Calculated properties

We ran r2SCAN-D4/SMD//B3LYP-D4 with 12 explicit outer waters on the aqueous equilibrium [Ce(H2O)8]³⁺ + CO3²⁻ ⇌ [Ce(CO3)(H2O)7]⁺ + H2O (ligand, in any protonation state: carbonate) (remark: the same calculation in ωB97M-V/SMD missed its lab check; the method's mean absolute error on like measurements is 2.9 log units; Ce's f orbital was held fixed, which can move it by several kJ/mol) and found that its log10 of the binding constant at 25 °C is 10.8. When the reaction Si-O + CH3OH → Si-OCH3 + H-O of one molecule with one Si-O bond in glassy Zn2SiO4 (reaction at Si in 4-fold O coordination, cleaving a representative 1.65 Å bond to O that is linked to 1 Si and 2 Zn at 90° and 161° to the cleaved bond) is calculated with r2SCAN+rVV10 (remark: this method missed its lab check on reaction energies; a learned potential made the glass; other bonds change too; the search is unsure in glasses with a metal; the attacked bond doesn't fully break; includes a lasting rearrangement of the glass), the reaction energy (from the free gas and the empty glass, negative if favourable) is 1.83 eV. When an ordered monolayer of the thiol C8H18S (R-SH → RS* + ½ H2, R = octyl) on pristine tetragonal W2N (001), isostructural with β-Mo2N (packing density 5.46 molecules/nm², 1 per supercell) is calculated with optB88-vdW on rev-vdW-DF2 geometries (remark: not checked against measurements; noisy by about 0.05 eV), the work function of the uncoated surface is 4.23 eV. When Zn replacing Sn in cassiterite (SnO2) (charge -1, spin 1/2, about Cs symmetry, nucleus: Sn with 6 O at 2.02 to 2.09 Å, 4.82 Å from the atom with the most spin, mean of 2 alike) is calculated with DD-PBE0 on HSE06 geometries, the net spin on the atom (in its Voronoi cell) is 0.000 electrons. We ran HSE06 ΔSCF on r2SCAN geometries on S on O's site next to Sn on Hf's site in monoclinic HfO2 (P21/c) (charge +2, on the O site with 3 Hf at 2.04 to 2.14 Å, atom: Hf with 6 O at 2.02 to 2.27 Å and 1 S at 2.48 Å, 2.3 Å from the defect) (remark: such values missed their lab check, which had only other elements; the frozen core may make Hf's shifts 10 to 20% too large) and found that its core-level Hf 4f binding-energy shift (relative to the perfect crystal) is 0.42 eV. When the reaction Si2H6* → 2 SiH3* on Si-terminated PtSi(011) (axes b < a < c) precovered with 5.1 F per nm² (1.58 nm² surface supercell) is calculated with harmonic transition-state theory on RPBE//rev-vdW-DF2 (remark: only an estimate, as no saddle converged), the log10 of the backward rate constant in s⁻¹ (300 °C, per site at unit coverages) is -6.8 and the log10 of the reaction probability per collision from the gas (300 °C, if the layer doesn't block it) is -27.9. When the SiH3CH3* → SiH2CH3* + H* step on Co/Si-terminated CoSi(100) carrying 3.2 preadsorbed N,N'-dimethylacetamidinate (Me-amd) ligands per nm² (1.56 nm² cell, Me-amd: N,N'-dimethylacetamidinate) is calculated with harmonic transition-state theory on RPBE//rev-vdW-DF2 (remark: the layer has a lower arrangement that the search missed), the log10 of the reaction probability per collision from the gas (300 °C, if the layer doesn't block it) is -18.5. When one impact of a neutral 25 eV H atom on rearranged amorphous Si3N4 with F and NH (incident at 0° to the surface normal, trajectory 1.77 Å from H (height 0.7 Å above the top) and 1.30 Å from a top-level N, 0 K slab, depth zero at the host's highest atom and increasing inward) is calculated with r2SCAN molecular dynamics (remark: the total energy wasn't well conserved; one trajectory, not a mean; a learned potential made the glass), the kinetic energy of the projectile (at 5.7 fs) is 9.16 eV, the kinetic energy of the projectile (at 6.2 fs) is 11.36 eV, the kinetic energy of the projectile (at 18 fs) is 23.00 eV, the kinetic energy of the projectile (at 31 fs) is 21.72 eV, the kinetic energy of the projectile (at 44.4 fs) is 20.12 eV and the kinetic energy of the projectile (at 58.4 fs) is 17.73 eV. We ran r2SCAN ΔSCF on the O atom (of those within 4 Å) whose 1s level changes most at interstitial H (charge -1) in amorphous 1:2:1 indium-gallium-zinc oxide (remark: not checked against measurements; a learned potential made the glass; without the cell's charged background, about 0.2 eV higher per unit of positive charge; most sites include a lasting rearrangement of the glass; most sites probably have a lower form) and found that its core-level O 1s binding-energy shift (relative to its element's mean in the defect-free film, mean over 31 sites) is -0.23 eV, its core-level O 1s binding-energy shift (relative to its element's mean in the defect-free film, lowest of 31 sites) is -0.85 eV, its core-level O 1s binding-energy shift (relative to its element's mean in the defect-free film, highest of 31 sites) is 0.75 eV, its core-level O 1s binding-energy shift (relative to its element's mean in the defect-free film, mean over the 6 sites where it's bonded to 2 Ga and 1 Zn) is -0.38 eV, its core-level O 1s binding-energy shift (relative to its element's mean in the defect-free film, mean over the 4 sites where it's bonded to 1 In and 2 Ga) is -0.49 eV and its core-level O 1s binding-energy shift (relative to its element's mean in the defect-free film, mean over the 4 sites where it's bonded to 1 In, 2 Ga and 1 Zn) is 0.01 eV. When the etch step (*GeH)(*Si)2Si(OH) + H2O(g) + H2O(g) → (*Si)2Si(OH)2 + *GeH2 + H2O(g) (H2O breaking the Si-Ge dimer bond, with a second H2O as the proton's relay) on Si0.5Ge0.5(100) fully covered by OH–Si–Ge–H dimers, with the adsorbates on alternating sides of the row (silicon atom with starting bonds of 1.66 Å to oxygen, 2.35 and 2.36 Å to silicon and 2.47 Å to germanium, losing the 2.47 Å bond, 1.22 nm² simulation cell) is calculated with HSE06-D3(BJ)//r2SCAN+rVV10 (remark: not checked against measurements; one random arrangement of the alloy), the co-adsorption energy of both molecules before reaction (negative if bound) is -1.26 eV, the reaction energy (from the separated reactants to the separated products) is -0.93 eV, the reaction energy (from the separated reactants to the adsorbed products, before desorption) is -1.26 eV and the desorption energy of the gaseous product is 0.33 eV. When Ti_W in free-standing monolayer 2H-WTe2 is calculated with dielectric-dependent range-separated hybrid r2SCAN, the most stable charge with Fermi level in mid gap is -1 e, the highest stable charge is 1 e and the lowest stable charge is -2 e. We ran r2SCAN molecular dynamics on the recoil ejection of As from the surface of bare InAs(110) slab (6.863 eV As recoil perpendicular to and away from the surface, outermost site, 3 As–In surface bonds, cell area 1.57 nm², 0 K, one run) and found that its force pulling the As back (at 13.93 fs) is 2.41 eV/Å, its force pulling the As back (at 25.8 fs) is 3.15 eV/Å, its force pulling the As back (at 42.39 fs) is 2.68 eV/Å, its force pulling the As back (at 62.58 fs) is 1.46 eV/Å, its force pulling the As back (at 86.14 fs) is 1.07 eV/Å and its force pulling the As back (at 112.88 fs) is 0.60 eV/Å. When a Si atom (bonded to 4 Si at 2.37 to 2.43 Å; 2.9 Å from the defect's centre; 2.1 Å into the Si from the interface) at interstitial H (charge -1; 1.0 Å into the Si from the interface) in a stack of Si4O5N2 on Si(001) is calculated with r2SCAN ΔSCF on HSE06 geometries (remark: atoms' shifts narrowly missed their lab check; one small model of the interface; a bond of the stack has broken; the frozen core made Si's shifts 12% too large in test molecules), the core-level Si 2p binding-energy shift (relative to the mean line inside the Si without the defect) is -0.43 eV. We ran hybrid DFT (HSE06) on an O atom (bonded to 3 Al at 1.78 to 1.84 Å; 2.5 Å from the defect's centre; 5.3 Å into the amorphous Al2O3 from the interface) at an O vacancy (charge 0; 5.2 Å into the amorphous Al2O3 from the interface) in a stack of a-Al2O3-coated a-SiO2 (remark: one small model of the interface) and found that its intrinsic-atomic-orbital (IAO) charge of O (ground state) is -0.90 e. We ran RPBE//rev-vdW-DF2 on the reaction HF* → F* + H* on Si-terminated MnP-type RhSi(011) (axes b < a < c) precovered with 10.1 F per nm² (1.58 nm² surface supercell) (remark: the layer has a lower arrangement that the search missed; the surface itself rearranges; counts from the reactant's rearranged layer; the top may be too high, as its layer is in a higher form than the reactant's; may include a further rebuilding of the surface; any barrier to entering the layer is left out) and found that its energy of the transition state relative to the gas-phase reactant is 0.52 eV. We ran r2SCAN+rVV10 on the ligand transfer F* + Sn(acac)2 → acac* + SnF(acac), which hands acac to a top Ca atom (originally bonded to 7 F) on CaF2(111) facet (surface unit cell of 1.52 nm²) and found that its Bader charge of the reacting F atom at the transition state is -0.80 e and its Bader charge of the reacting Sn atom at the transition state is 1.48 e. When interstitial C at the RhAl(110)/O-terminated α-quartz SiO2(0001) interface (1.25 nm² of interface per solute atom, surface cell ratio 10:6, relative rotation 0°, residual SiO2 strain 0.9% / -1.1%) is calculated with RPBE (remark: the same calculation in r2SCAN missed its lab check; an idealized interface, with no sites tried inside the SiO2; the partner has distorted; the conductor would break within itself first; the fracture surfaces are metastable; the bare oxygen-rich face may have a lower form), the Rice-Wang change in the work of separation per solute atom (negative if embrittling) (solute on the RhAl fracture surface) is 0.12 eV. We ran PBEsol on HSE06 geometries on Ca replacing Al in wurtzite AlN (charge 0, spin 1/2, about Cs symmetry, nucleus: Al with 4 N at 1.88 to 1.90 Å, 3.27 Å from the atom with the most spin) (remark: the isotropic part lacks core polarization) and found that its isotropic ²⁷Al hyperfine coupling a is -0.58 MHz and its axial ²⁷Al hyperfine coupling b (A∥ = a + 2b) is 0.51 MHz. We ran r2SCAN+rVV10 on the reaction O-Ta(NMe2)4* + H2O → O-Ta(NMe2)3(OH)* + HNMe2 (co-reactant's ligand exchange; following O-H* + Ta(NMe2)5 → O-Ta(NMe2)4* + HNMe2; the grafted Ta is bonded to one O and one OH of the surface) on OH-terminated amorphous Ta2O5 (4.7 OH/nm²) (surface cell area 1.27 nm²) (remark: one patch of a glass that a learned potential made) and found that its zero-point correction to the activation barrier (from the adsorbed state) is -0.05 eV, its zero-point correction to the transition-state energy (relative to the separated reactants) is 0.05 eV, its zero-point correction to the adsorption energy before reaction is 0.10 eV and its zero-point correction to the reaction energy (from the separated reactants to the separated products) is 0.03 eV. We ran rev-vdW-DF2 on Si(CH3)3* → Si(CH3)2* + CH3* on Co(0001) and found that its Si-C distance in the transition state (breaking bond) is 2.22 Å, its magnitude of the transition state's imaginary frequency (rigid slab) is 162 cm-1, its net Bader charge on the adsorbate in the transition state is 0.07 e and its zero-point correction to the forward barrier is -0.04 eV. We ran HSE06 ΔSCF on r2SCAN geometries on Hf replacing Zr complexed with Ga replacing Zr in monoclinic ZrO2 (charge -1, atom: Hf with 7 O at 2.04 to 2.25 Å, part of the defect) (remark: such values missed their lab check, which had only other elements; the frozen core may make Hf's shifts 10 to 20% too large) and found that its core-level Hf 4f binding-energy shift (relative to Hf on Zr's site at charge 0) is -0.27 eV. When the band of the antisymmetric N-H stretch of NH2 bonded to Hf (one mode per cell) at the reacting site after the step O-HfBr3* + NH3 → O-HfBr2(NH2)* + HBr (earlier: HfBr4 binds at O-H and loses Br as HBr) on α-cristobalite SiO2(101) with 4.9 single silanols per nm² (1.6 nm² cell) is calculated with DFT-PBEsol (remark: another conformer than in r2SCAN+rVV10; the product may have lower forms), the mean length of the stretching bonds is 1.025 Å. We ran harmonic transition-state theory on optB88-vdW//rev-vdW-DF2 on H2O2* → OOH* + H* on Ir(111) at a MeCp precoverage of 1.9 nm⁻² (1.61 nm² surface supercell) (remark: the same calculation in rev-vdW-DF2 missed its lab check on clean surfaces' barriers) and found that its log10 of the forward rate constant in s⁻¹ (200 °C) is 9.7, its log10 of the forward rate constant in s⁻¹ (300 °C) is 10.2 and its log10 of the forward rate constant in s⁻¹ (400 °C) is 10.5. We ran DFT (r2SCAN) on a Zn atom (bonded to 4 O at 1.88 to 2.12 Å) in non-crystalline Ga-Zn oxide of metal composition Ga:Zn = 1:1 (defect-free, melt-quenched sample 8) (remark: such values missed their lab check; a learned potential made the glass) and found that its quadrupole coupling C_Q of ⁶⁷Zn is -25.8 MHz and its field-gradient asymmetry η is 0.83. We ran transition-state theory on RPBE with r2SCAN+rVV10's prefactor on a single Cr adatom at an A step (with a square microfacet) of Ag(111) (remark: the same calculation in r2SCAN+rVV10 missed its lab check on barriers) and found that its rate per path of hopping along the step's foot (25 °C) is 1.8e+08 s⁻¹, its rate per path of hopping along the step's foot (100 °C) is 1.3e+09 s⁻¹, its rate per path of hopping along the step's foot (250 °C) is 1.2e+10 s⁻¹ and its rate per path of hopping along the step's foot (400 °C) is 4.3e+10 s⁻¹. When the recoil ejection of F from the surface of clean Al(100) surface after addition of 18.9 F/nm² (one trajectory with 9.075 eV imparted along the outward normal to F lying 0.01 Å below the uppermost atom and held to the surface by 1 F-Al bond, 1.27 nm² surface cell at 0 K) is calculated with r2SCAN molecular dynamics, the gain in potential energy (at 5.75 fs) is 1.28 eV, the gain in potential energy (at 12.21 fs) is 3.05 eV, the gain in potential energy (at 18.4 fs) is 4.25 eV, the gain in potential energy (at 27.13 fs) is 5.43 eV, the gain in potential energy (at 37.36 fs) is 6.21 eV and the gain in potential energy (at 50.8 fs) is 6.56 eV. We ran DFT (r2SCAN) on a Zn atom (bonded to 4 O; 3.92 Å from the defect) at an O vacancy holding one H (charge +1; as H on metal; the missing O was bonded to 4 Zn; nearest metals Zn at 1.9 Å, Zn at 1.9 Å, Zn at 2.0 Å, Zn at 2.5 Å and Zn at 3.5 Å) in non-crystalline In-Zn oxide of metal composition In:Zn = 1:2 (remark: not checked against measurements; a learned potential made the glass; without the cell's charged background, about 0.2 eV higher per unit of positive charge; with the core hole its sign may differ) and found that its initial-state Zn 1s binding-energy shift (relative to its element's mean in the defect-free film) is -0.25 eV and its initial-state Zn 1s binding-energy shift (relative to the same atom without the defect) is -0.04 eV. We ran TASK on interstitial F near the a-HfO2/a-InGa3Zn2O8 interface (depth of 5.4 Å in amorphous InGa3Zn2O8 from interface 1, 1 Ga neighbor(s) in charge state +1, 2 Zn neighbor(s) in charge state -1) (remark: one site in one model; shallow levels aren't counted; includes a wider rearrangement of the stack; the defect moves or rebonds away from this site) and found that its stable charge with the Fermi level at the VBM of amorphous InGa3Zn2O8 is 1 e and its stable charge with the Fermi level at the CBM of amorphous InGa3Zn2O8 is -1 e. When the acid (H3O⁺) hydrolysis of the Zr–O bond of the Zr silicate cluster model ZrF3–OSi(OH)3 in water (3 extra explicit H2O, [etchant] = 1 M, hydrolysis pathway) is calculated with ωB97M-V/SMD//B3LYP-D4 (remark: this method missed its lab check; includes the metal's uptake of water; the metal may hold too few waters; forms with a further bridge, which can be much lower, were left out), the electronic energy of the reactant complex relative to the separated reactants is -120.6 kJ/mol, the electronic energy of the transition state relative to the separated reactants (Zr-O breaks) is -119.4 kJ/mol and the electronic energy of the product complex relative to the separated reactants is -118.6 kJ/mol. We ran LAK on r2SCAN geometries on a Ga atom (bonded to 4 O; 2.77 Å from the defect) at interstitial H (charge -1; as a hydroxyl; nearest metals In at 2.6 Å, Zn at 2.6 Å, In at 2.7 Å, Ga at 2.8 Å and Ga at 3.0 Å) in amorphous 3:2:1 indium-gallium-zinc oxide (remark: such values missed their lab check; a learned potential made the glass; it may ionize in a larger cell; metals trap two of the electrons, and in HSE06 such forms are almost never as stable as charge +1) and found that its quadrupole coupling C_Q of ⁷¹Ga is -17.4 MHz. When gaseous Sn(OH)(dmamp) (name: (1-dimethylamino-2-methyl-2-propoxo)(hydroxo)tin) is calculated with G0W0@ωB97X-D3(BJ)//ωB97X-D3(BJ) (remark: not checked against measurements), the binding energy of occupied level 26 (counted from the highest, with levels of like energy grouped) is 28.9 eV and the binding energy of occupied level 27 (counted from the highest, with levels of like energy grouped) is 29.7 eV. When O_i near SiO2/4H-SiC on the polar (0001) and (0001̄) faces (model 3) (0.3 Å into the 4H-SiC from interface 1, the Si face, (0001), of 4H-SiC against SiO2, bonded to 2 Si at charge 0, bonded to 2 Si at charge -2) is calculated with hybrid DFT (HSE06) (remark: one site in one model; a metastable level; the defect moves or rebonds away from this site; its depth differs with its charge; this method missed its lab check; includes rebonding), the mass-weighted displacement ΔQ between the charge states (0/-1) is 17.5 amu^½ Å.